DFT results

Within HSE06 on r²SCAN geometries, an O atom (of a hydroxyl; neighbours Zn at 2.04 Å (which has 4 O), In at 2.25 Å (6 O), In at 2.37 Å (6 O); H at 0.969 Å; 0.97 Å from the defect) at interstitial H (charge +1; as a hydroxyl; nearest metals Zn at 2.3 Å, Zn at 2.3 Å, In at 2.5 Å, In at 2.6 Å and In at 2.7 Å) in amorphous In-Zn oxide (In:Zn = 5:1) (remark: such values missed their lab check; a learned potential made the glass) is found to have a quadrupole coupling C_Q of ¹⁷O of -5.98 MHz and a field-gradient asymmetry η of 0.30.
Within DFT (r2SCAN), an O atom (bonded to 3 In; to 4 In without the defect; 2.37 Å from the defect) (the lower in coupling of 2 such) at interstitial H (charge -1; as a hydroxyl; nearest metals In at 2.4 Å, In at 2.6 Å, In at 2.8 Å, In at 2.8 Å and In at 3.5 Å) in In-Ga-O in the amorphous phase (In:Ga at. ratio 3:1) (remark: such values missed their lab check; a learned potential made the glass; it may ionize in a larger cell; metals trap two of the electrons, and in HSE06 such forms are almost never as stable as charge +1; includes a lasting rearrangement of the glass) is found to have a quadrupole coupling C_Q of ¹⁷O of 4.06 MHz and a field-gradient asymmetry η of 0.08.
An O atom (bonded to 2 In and 2 Zn; 3.92 Å from the defect) at two interstitial H from a split H2 (charge 0; as one H on metal and a hydroxyl; the metals nearest to either H are Zn at 1.8 Å, In at 2.0 Å, Zn at 2.5 Å, In at 2.6 Å and In at 2.6 Å) in In-Zn-O in the amorphous phase (In:Zn at. ratio 2:1) was studied in DFT (r2SCAN) (remark: such values missed their lab check; a learned potential made the glass), where its quadrupole coupling C_Q of ¹⁷O equals -3.57 MHz and its field-gradient asymmetry η equals 0.78.
An O atom (bonded to 1 In and 2 Ga; 2.37 Å from the defect) at an O vacancy (charge +2; the missing O was bonded to 3 Ga; nearest metals Ga at 1.6 Å, Ga at 2.4 Å, Ga at 3.1 Å, In at 3.3 Å and Ga at 3.6 Å) in In-Ga-O in the amorphous phase (In:Ga at. ratio 1:5) was studied in DFT (r2SCAN) (remark: such values missed their lab check; a learned potential made the glass; includes a lasting rearrangement of the glass), where its quadrupole coupling C_Q of ¹⁷O equals -4.40 MHz and its field-gradient asymmetry η equals 0.45.
An O atom (bonded to 2 Ga and 1 Zn; 3.61 Å from the defect) at interstitial H (charge +1; as a hydroxyl; nearest metals Zn at 2.2 Å, Zn at 2.5 Å, Ga at 2.7 Å, Zn at 2.7 Å and Ga at 2.8 Å) in Ga-Zn-O in the amorphous phase (Ga:Zn at. ratio 1:1) was studied in HSE06 on r²SCAN geometries (remark: such values missed their lab check; a learned potential made the glass; includes a lasting rearrangement of the glass), where its quadrupole coupling C_Q of ¹⁷O equals 5.71 MHz.
Within HSE06 on r²SCAN geometries, an O atom (bonded to 2 In and 1 Ga; 2.37 Å from the defect) at an O vacancy holding two H (charge +2; as one H on metal and a hydroxyl; the missing O was bonded to 2 In and 1 Ga; nearest metals Ga at 1.9 Å, In at 2.3 Å, In at 2.4 Å, In at 3.4 Å and Ga at 3.5 Å) in In-Ga-O in the amorphous phase (In:Ga at. ratio 1:2) (remark: such values missed their lab check; a learned potential made the glass; includes a lasting rearrangement of the glass) is found to have a quadrupole coupling C_Q of ¹⁷O of 5.23 MHz.
An O atom (bonded to 2 Ga and 1 Zn; 3.82 Å from the defect) at an O vacancy (charge +2; the missing O was bonded to 2 Ga and 1 Zn; nearest metals Ga at 2.1 Å, Ga at 2.4 Å, Ga at 2.8 Å, Ga at 3.0 Å and Zn at 3.2 Å) in amorphous InGaZnO_x (In/Ga/Zn molar ratio 1/4/1) was studied in DFT (r2SCAN) (remark: such values missed their lab check; a learned potential made the glass), where its quadrupole coupling C_Q of ¹⁷O equals 4.73 MHz and its field-gradient asymmetry η equals 0.47.
Within LAK on r²SCAN geometries, an O atom (bonded to 4 Zn; 3.11 Å from the defect) at an O vacancy holding one H (charge +1; as H on metal; the missing O was bonded to 4 Zn; nearest metals Zn at 1.7 Å, Zn at 2.0 Å, Zn at 2.2 Å, Zn at 2.7 Å and Zn at 3.2 Å) in Ga-Zn-O in the amorphous phase (Ga:Zn at. ratio 1:2) (remark: such values missed their lab check; a learned potential made the glass) is found to have a quadrupole coupling C_Q of ¹⁷O of -2.15 MHz.
Within LAK on r²SCAN geometries, an O atom (bonded to 1 In and 2 Ga; 1.88 Å from the defect) at interstitial H (charge +1; as a hydroxyl; nearest metals Zn at 2.6 Å, Ga at 2.8 Å, In at 2.8 Å, In at 2.8 Å and Ga at 2.9 Å) in amorphous InGaZnO_x (In/Ga/Zn molar ratio 2/1/3) (remark: such values missed their lab check; a learned potential made the glass; includes a lasting rearrangement of the glass) is found to have a quadrupole coupling C_Q of ¹⁷O of 3.96 MHz.
An O atom (bonded to 2 Ga and 1 Zn; 3.35 Å from the defect) at an O vacancy (charge +2; the missing O was bonded to 2 Ga and 1 Zn; nearest metals Zn at 2.6 Å, Ga at 2.9 Å, Ga at 3.0 Å, Zn at 3.1 Å and Zn at 3.2 Å) in amorphous In-Ga-Zn oxide (In:Ga:Zn = 1:1:2) was studied in HSE06 on r²SCAN geometries (remark: such values missed their lab check; a learned potential made the glass; includes a lasting rearrangement of the glass), where its quadrupole coupling C_Q of ¹⁷O equals 5.82 MHz.
An O atom (bonded to 2 In and 2 Zn; 3.40 Å from the defect) at an O vacancy with one H 2.2 Å away (charge -1; as H on metal; the missing O was bonded to 2 In and 1 Zn; the metals nearest to the vacant site are Zn at 1.7 Å, In at 1.7 Å, In at 1.9 Å, Zn at 3.1 Å and Zn at 3.5 Å) in In-Zn-O in the amorphous phase (In:Zn at. ratio 1:1) was studied in LAK on r²SCAN geometries (remark: such values missed their lab check; a learned potential made the glass; it may ionize in a larger cell; metals trap two of the electrons, and in HSE06 such forms are almost never as stable as charge +1), where its quadrupole coupling C_Q of ¹⁷O equals -2.22 MHz.
Within DFT (r2SCAN), an O atom (bonded to 2 Ga and 1 Zn; 3.01 Å from the defect) at an O vacancy (charge +2; the missing O was bonded to 1 In, 1 Ga and 2 Zn; nearest metals In at 2.2 Å, Zn at 2.3 Å, Ga at 2.5 Å, Zn at 2.6 Å and In at 3.6 Å) in amorphous InGaZnO_x (In/Ga/Zn molar ratio 3/2/1) (remark: such values missed their lab check; a learned potential made the glass; includes a lasting rearrangement of the glass) is found to have a quadrupole coupling C_Q of ¹⁷O of 6.11 MHz and a field-gradient asymmetry η of 0.18.
Within LAK on r²SCAN geometries, an O atom (bonded to 3 In and 1 Ga at 1.86 to 2.28 Å) in amorphous InGaZnO_x (In/Ga/Zn molar ratio 10/1/1) (quenched, defect-free, sample ID 7) (remark: such values missed their lab check; a learned potential made the glass) is found to have a quadrupole coupling C_Q of ¹⁷O of -2.14 MHz.
Within LAK on r²SCAN geometries, an O atom (bonded to 1 In and 2 Ga; to 3 Ga without the defect; 3.59 Å from the defect) at interstitial H (charge -1; as H on metal; nearest metals Ga at 1.5 Å, Ga at 2.4 Å, Ga at 2.8 Å, Ga at 3.1 Å and Ga at 3.3 Å) in amorphous InGaZnO_x (In/Ga/Zn molar ratio 2/3/1) (remark: such values missed their lab check; a learned potential made the glass; usually not the lowest form at this charge; includes a lasting rearrangement of the glass) is found to have a quadrupole coupling C_Q of ¹⁷O of 5.76 MHz.
Within LAK on r²SCAN geometries, an O atom (bonded to 2 In and 1 Ga; 3.36 Å from the defect) at an O vacancy (charge 0; the missing O was bonded to 3 In and 1 Ga; nearest metals In at 1.6 Å, In at 2.0 Å, Ga at 2.4 Å, In at 2.4 Å and In at 3.7 Å) in In-Ga-O in the amorphous phase (In:Ga at. ratio 1:1) (remark: such values missed their lab check; a learned potential made the glass) is found to have a quadrupole coupling C_Q of ¹⁷O of 4.52 MHz.
An O atom (bonded to 2 Ga and 1 Zn; 2.50 Å from the defect) at interstitial H (charge +1; as a hydroxyl; nearest metals Ga at 2.5 Å, Ga at 2.5 Å, Zn at 2.6 Å, In at 2.7 Å and In at 2.7 Å) in amorphous In-Ga-Zn oxide (In:Ga:Zn = 2:1:2) was studied in HSE06 on r²SCAN geometries (remark: such values missed their lab check; a learned potential made the glass; includes a lasting rearrangement of the glass), where its quadrupole coupling C_Q of ¹⁷O equals 5.40 MHz.